DFT results

Calculations on Zn segregated at the Σ5 (310)[001] symmetric tilt grain boundary in bcc W (preferred segregation site, areal solute density 1/0.79 nm⁻²) with DFT (r2SCAN) yield a shortest Zn-W distance from the solute of 2.58 Å, a Zn solute charge from Bader analysis of -0.16 e and a Voronoi volume V_V of solute Zn of 16.6 Å³.